Computed values

* CH3C-covered Al/Cu-terminated η2-CuAl(001) surface (axes b < c < a), surface cell area 1.23 nm²: RPBE//rev-vdW-DF2 (remark: not checked against measurements; the surface itself rearranges; at best metastable in rev-vdW-DF2) average formation energy per adsorbate with respect to CH4 and H2 gases, 9.7 adsorbates/nm² 3.74 eV
* Me-amd/Ni2Al3(10-11) (Al-terminated), 1.21 nm² cell, Me-amd: N,N'-dimethylacetamidinate: RPBE//rev-vdW-DF2 (remark: not checked against measurements) E_f/adsorbate (mean) at 0.8 per nm², gas references CH4, NH3 and H2 3.59 eV, E_f/adsorbate (mean) at 1.7 per nm², gas references CH4, NH3 and H2 3.66 eV, E_f/adsorbate (mean) at 2.5 per nm², gas references CH4, NH3 and H2 3.94 eV, E_f/adsorbate (mean) at 3.3 per nm², gas references CH4, NH3 and H2 4.42 eV, E_f/adsorbate (mean) at 4.1 per nm², gas references CH4, NH3 and H2 5.37 eV